Calculated properties

ωB97M(2) with measured sublimation enthalpies and rev-vdW-DF2's formation energy of the solid predicts that the reaction Ti(N(CH3)2)4(g) + Al(CH3)3(g) + 7/2 H2(g) → TiAl(s) + 4 HN(CH3)2(g) + 3 CH4(g) (remark: the same calculation in ωB97M-V missed its lab check) has a reaction enthalpy at 298 K of -1.07 eV. RPBE on r²SCAN geometries gives Mo substituting for Ru at the unstable stacking fault for 1/3[1-100] slip on (0001) in Ru (P63/mmc) (remark: not checked against measurements; the reference site may not be converged) an E_seg at the site nearest the fault plane, negative for binding of -0.071 eV. LAK + Landauer transport predicts that the Al impurity in a Σ7 [-111](321) symmetric tilt boundary of BCC Mo (substituting for Mo, 1.08 solute atoms per nm²) (remark: the same calculation in r2SCAN missed its lab check on pure metals' clean boundaries; may not be converged) has an added area-specific resistance vs. the undoped boundary of 0.115 fΩ m², a RA product of 0.917 fΩ m², a ⟨R⟩, average electron reflection probability of 51.2 % and a Landauer conductance per unit area of 0.5587 ×10¹⁵ S/m². r²SCAN on HSE06 geometries predicts that the complex formed by substitutional Ge on the Si site and substitutional C on the O site (Ge_Si–C_O) in low quartz (SiO2) (charge -1, spin 1/2, about C1 symmetry, nucleus: O with 2 Si at 1.59 to 1.63 Å, 2.76 Å from the atom with the most spin) (remark: in a test radical the isotropic part was over 25% off the all-electron value) has a ¹⁷O Fermi contact term of -6.94 MHz and an anisotropic ¹⁷O hyperfine coupling constant b (A∥ = a + 2b) of -1.52 MHz. PBE0-D3(BJ)//ωB97X-D3(BJ) gives gaseous TeH(NMe2) (name: (dimethylamido)hydridotellurium) (remark: not checked against measurements) a vertical ionization potential of 8.29 eV, an adiabatic ionization energy (AIE) of 7.37 eV, an AEA (anion consists of loosely bound fragments) of 0.77 eV and a VDE (fragmented anion, loosely held together) of 2.32 eV. RPBE//r²SCAN+rVV10 gives the etch step *Ti + *OH + HF(g) + HF(g) → *Ti-F + HF(g) + H2O(g) (HF turning OH into H2O, with a second HF as the proton's relay) on hydroxylated anatase TiO2(001), with 4.7 terminal OH per nm² (1.28 nm² cell) (remark: not checked against measurements) an initial-state coadsorption energy E_coads for both molecules (negative values indicate binding) of -0.73 eV and a reaction energy from the separated reactants to the separated products, at the best site found of -0.53 eV. RPBE//rev-vdW-DF2 gives CH3CH* + O* → CH2CH* + OH* on Rh(211) (remark: not checked against measurements) a Δ_rE for separately adsorbed species of -0.23 eV. r2SCAN predicts that an O atom (bonded to 1 In, 1 Ga and 1 Zn; 2.80 Å from the defect) at an O vacancy holding one H (charge -1; as H on metal; the missing O was bonded to 1 In, 1 Ga and 1 Zn; nearest metals In at 1.5 Å, Ga at 1.6 Å, Ga at 2.6 Å, Ga at 3.5 Å and Ga at 3.6 Å) in amorphous InGaZnO4 (remark: such values missed their lab check; a learned potential made the glass; the structure isn't a minimum in HSE06; metals trap two of the electrons, and in HSE06 such forms are almost never as stable as charge +1; the sign means little, as η is near 1) has a nuclear quadrupole coupling constant C_Q of ¹⁷O of 4.11 MHz and a quadrupolar asymmetry of 0.98. transition-state theory on rev-vdW-DF2//r²SCAN+rVV10 gives MoO2Cl2 adsorbed on a full inhibitor layer of ethanol (bound by EtOH → C2H5O* + ½ H2; 4.7 per nm²) on clean copper (111) surface (1.48 nm² cell) (remark: not checked against measurements; the inhibitors move aside, over an unknown barrier; with estimated vibrations) an Arrhenius activation energy for molecular desorption (400 °C) of 1.30 eV, a log10(k_des/s⁻¹) for molecular desorption at 250 °C of 4.8, a log10(k_des/s⁻¹) for molecular desorption at 400 °C of 7.7 and a log10(k_des/s⁻¹) for molecular desorption at 550 °C of 9.4. CCSD(T)//PBE0-D3(BJ) gives the gas-phase reaction NbF5(thf) → NbF5 + THF (thf: tetrahydrofuran) (remark: not checked against measurements) a BDE_298 of 119.7 kJ mol⁻¹. r2SCAN predicts that substitutional P on the Ti site (P_Ti) in TiN (remark: not checked against measurements) has a relaxation volume of -2.0 Å³, a slope of the defect formation energy versus biaxial strain in the (001) plane (tensile positive) of 57 meV/% and a ∂E_form/∂ε for [100] uniaxial loading with free lateral relaxation, tensile strain positive of 23 meV/%. r²SCAN + T-matrix and Boltzmann transport predicts that Bi at the Al position in aluminum nitride (AlN) (neutral defect, directionally averaged) (remark: this method missed its lab check) has a threshold defect concentration (10% decrease in lattice thermal conductivity κ_lat, 300 K) of 1.3e+18 cm^-3 and a threshold defect concentration (50% decrease in lattice thermal conductivity κ_lat, 300 K) of 2.9e+19 cm^-3. r²SCAN-D4//PBE0-D3(BJ) gives the gas-phase reaction [Li(NEtMe)]2 → 2 Li(NEtMe) (remark: not checked against measurements) a ΔH_diss(298 K) of 214.9 kJ mol⁻¹. transition-state theory on rev-vdW-DF2//r²SCAN+rVV10 predicts that acetylacetone (enol) adsorbed on clean platinum (111) surface (1.07 nm² cell, gas at 10 Pa) (remark: this method missed its lab check on desorption; its electronic state is in doubt) has a base-10 logarithm of the equilibrium fractional coverage of the intact adsorbate at 250 °C, without reactions of -4.9. ωB97M-V//ωB97X-D3(BJ) predicts that the gas-phase dissociative ionization e⁻ + InMe2(CF3) → InMe(CF3)⁺ + CH3 + 2 e⁻ (remark: not checked against measurements) has a 0 K thermochemical limit for the reaction of 9.54 eV. HSE06+D3(BJ) gives an O dangling bond with two Hf back bonds close to the interface of amorphous HfO2 on monolayer WS2 (1.2 Å into the amorphous HfO2 from interface 1) (remark: one site in one model) a net spin moment, q = 0 of 1 Bohr magnetons, a shortest interatomic distance from the O atom to a bonded neighbour, Hf, charge state 0 of 2.143 Å, an IAO charge of the O atom, charge state 0 of -0.50 e and a Hirshfeld spin moment of the O atom carrying the most spin, charge state 0 of 0.82 Bohr magnetons. r²SCAN on HSE06 geometries gives the complex formed by an interstitial O atom and substitutional Zn (O_i–Zn_Si) in Si (charge -1, spin 1/2, about Cs symmetry, nucleus: Si with 4 Si at 2.36 to 2.37 Å, 3.87 Å from the atom with the most spin, mean of 2 alike) a Voronoi spin population of the atom of 0.028 electrons. harmonic transition-state theory on RPBE//rev-vdW-DF2 predicts that the reaction Ni(CH2CHCH2)(Cp)* → Ni(CH2CHCH)(Cp)* + H* on Ni(111) (remark: the barrier may be too low, as DFT didn't follow the whole path) has a log10 of the reverse rate constant in s⁻¹ at 300 °C, per site at unit coverages of -0.6 and a log10 of the reactive sticking probability at 300 °C of -11.8. r²SCAN + T-matrix and Boltzmann transport gives substitutional Sb on the Al site (Sb_Al) in alpha-Al2O3 (R-3c) (charge -2, Sb relaxed off the site, no free-carrier scattering, 1e20 defects/cm³, 300 K, relaxation-time approximation) (remark: this method missed its lab check on dopants that give free carriers; the defect's scattering is probably a little low; may not be converged in the phonon mesh; the change in the bonds probably reaches beyond the atoms calculated) an upper cutoff frequency for 50% of the cumulative phonon thermal conductivity of 3.9 THz and a MFP below which phonons contribute 50% of the lattice thermal conductivity of 37 nm. r²SCAN+rVV10//rev-vdW-DF2 predicts that Al(EtCp)Cl adsorbed on Al-terminated RuAl(100) (remark: the same calculation in rev-vdW-DF2 missed its lab check) has an energy of formation from Al(s), CH4(g), HCl(g) and H2(g) of 5.42 eV. r²SCAN+rVV10 gives Bi on Sn's site in free-standing monolayer 1T-SnS2 (remark: such values missed their lab check) a transition level ε(−1/0) measured from the VBM of 1.08 eV, a transition level ε(−1/0) measured down from the CBM of 0.87 eV and a defect level ε(0/-1) with respect to the vacuum level of -6.03 eV. binary-encounter-Bethe (BEB) theory on Hartree-Fock orbitals with an ωB97M-V threshold predicts that gaseous SiMe2(NHtBu) (name: (tert-butylamido)dimethylsilicon) (remark: not checked against measurements) has a total ionisation cross section σ_ion for 8 eV electrons of 0.363 Å², a total ionisation cross section σ_ion for 10 eV electrons of 0.782 Å², a total ionisation cross section σ_ion for 12 eV electrons of 1.32 Å², a total ionisation cross section σ_ion for 15 eV electrons of 2.95 Å², a total ionisation cross section σ_ion for 20 eV electrons of 7.82 Å² and a total ionisation cross section σ_ion for 30 eV electrons of 15.0 Å². r2SCAN gives Zr-doped polar orthorhombic HfO2 (Pca2₁) with Zr on 25% of cation sites (stress-free, one quasi-random Hf24Zr8O64 cell, single domain, axis 1 the long one and 3 along the polarization as counted from fluorite) (remark: not checked against measurements) an elastic tensor component C44 of 95 GPa, an elastic tensor component C55 of 92 GPa and an elastic tensor component C66 of 134 GPa. CCSD(T) with measured sublimation enthalpies and rev-vdW-DF2's formation energy of the solid predicts that the reaction 3 Ir(C2H4)2Cp(g) + SiHCl3(g) + 5/2 H2(g) → Ir3Si(s) + 3 CpH(g) + 6 C2H4(g) + 3 HCl(g) has a reaction enthalpy at 298 K of 1.50 eV.